Computed values

| crystal | space group | case | method | remark | result |
|---|---|---|---|---|---|
| Si-terminated PtSi(011) surface with adsorbed H atoms (lattice axes b < a < c) | - | simulation cell of 1.58 nm² in the surface plane | r2SCAN+rVV10//rev-vdW-DF2 | not checked against measurements | average formation energy per adsorbate at a coverage of 0.6 nm⁻², relative to gas-phase H2 -0.82 eV; average formation energy per adsorbate at a coverage of 2.5 nm⁻², relative to gas-phase H2 -0.83 eV; average formation energy per adsorbate at a coverage of 5.1 nm⁻², relative to gas-phase H2 -0.81 eV; average formation energy per adsorbate at a coverage of 7.6 nm⁻², relative to gas-phase H2 -0.54 eV; average formation energy per adsorbate at a coverage of 10.1 nm⁻², relative to gas-phase H2 -0.41 eV; average formation energy per adsorbate at a coverage of 12.7 nm⁻², relative to gas-phase H2 -0.26 eV |
| polar o-phase ZrO2 (Pca2_1) doped with Ca on 3.12% of cation sites, with 1.56% of the O sites vacant for charge compensation and a further 3.12% vacant uncompensated | - | σ = 0, single SQS configuration, Zr31CaO61 | r2SCAN+rVV10 | - | mass per unit volume 5.875 g/cc; effective polar phonon frequency ω_eff 300 cm-1 |
| TeOCl⁻ + Cl dissociation channel of electron attachment to an isolated TeOCl2 molecule | - | - | r2SCAN-D4//ωB97X-D3(BJ) | not checked against measurements; a ground state's spin is unsure | Eth (thermochemical, 0 K) 0.61 eV |
| hydrogen-terminated Ge(001)-2×1 surface, in-plane strain −3.0% (positive = tensile) | - | reaction H* + H* → H2(g) (recombinative desorption) with one atom from each of two neighbouring top atoms that aren't dimerised (GeH-H and GeH-H), 2.41 nm² slab cell | r2SCAN+rVV10 | not checked against measurements | net reaction energy to the desorbed, separated products -0.06 eV; reaction energy to the adsorbed products, before desorption -0.07 eV; energy required to desorb the gaseous product 0.01 eV |
| polar orthorhombic (space group No. 29) ZrO2 co-substituted with Gd (3.12% of cation sites) and Sc (3.12% of cation sites) plus compensating O-site vacancies (1.56% of O sites) | - | unstressed, one Zr30GdScO63 SQS, uniform polarization inversion, polar → tetragonal → reversed polar | r2SCAN+rVV10 | not checked against measurements | switching barrier Eb 31.6 meV per formula unit; energy of the switched state referenced to the as-built state, dopants staying on the same sites 8.9 meV per formula unit; switched charge density along c divided by two (Ps) 49.1 μC cm⁻² |
| a bilayer of α-In2Se3-type Ga2S3 (fourfold side up) on α-In2Se3-type Ga2S3 (fourfold side down) sliding from AbBcA BaCcB to AbBcA CbAaC stacking | - | sites lettered from the bottom, anions in capitals | LDA | not checked against measurements; a change to the β form may be easier than sliding | interlayer sliding barrier 15.44 meV per unit cell; sliding barrier per area ΔE/A 1.412 meV/Å² |
| bare (100) face of TiN | - | surface Ti atom (bonded to 5 N, and to Cl of the adsorbate; 0.1 Å below the adsorbate-free surface's top heavy atom; one of 3 alike) beside intact adsorbed BCl3, coverage = 0.86/nm2 | r2SCAN+rVV10 | - | smallest bonded Ti–N distance 2.02 Å; length of the longest titanium–nitrogen bond 2.24 Å; Ti(surface)-Cl(adsorbate) bond distance 2.73 Å |
| baddeleyite-type HfO2 | - | nitrogen–carbon complex (N_O–C_O), charge 0, spin 1/2, on the O site with 4 Hf at a mean 2.20 Å and the O site with 3 Hf at a mean 2.08 Å, about C1 symmetry, nucleus: Hf with 6 O at 2.05 to 2.25 Å and 1 N at 2.55 Å, 3.87 Å from the atom with the most spin | PBEsol on HSE06 geometries | this charge is never the stable one; the isotropic part lacks core polarization | A_iso(¹⁷⁷Hf) 12.3 MHz; dipolar ¹⁷⁷Hf hyperfine coupling constant T (A∥ = a_iso + 2T) 1.68 MHz |
| InP | F-43m | under (001)[100] shear, all other stress components relaxed | r2SCAN | - | τ_true(γ = 1.4%) 0.64 GPa; τ_true(γ = 3.5%) 1.60 GPa; τ_true(γ = 7%) 3.20 GPa; τ_true(γ = 10.5%) 4.77 GPa; τ_true(γ = 14%) 6.31 GPa; τ_true(γ = 17.5%) 7.78 GPa |
| dissociation of adsorbed C2H2 into 2 adsorbed CH on Ir(111) at a Si precoverage of 16.5 nm⁻² | - | simulation cell of 1.03 nm² in the surface plane | harmonic transition-state theory on rev-vdW-DF2 | this method missed its lab check on clean surfaces' barriers; the surface itself rearranges; the layer rearranges into a lower form than its reference; the layer has a lower arrangement that the search missed; the layer is metastable | log10 of the backward rate constant in site⁻¹ s⁻¹ at 300 °C and unit coverages -14.0 |
| Ruddlesden-Popper phase Ca3Zr2O7 | - | (001) film at -2% biaxial strain, space group Cmc21 | PBEsol | not checked against measurements | lowest Γ-point optical phonon frequency (24-atom cell, no LO-TO splitting) 79 cm-1; Gamma-point frequency of the top optical branch (24-atom cell, nonanalytic term omitted) 777 cm-1 |
| pseudomorphic Mo on Ta(100) | - | - | r2SCAN+rVV10 | - | misfit strain εm of the film, referenced to its own bcc (100) (tensile positive) 4.8 % |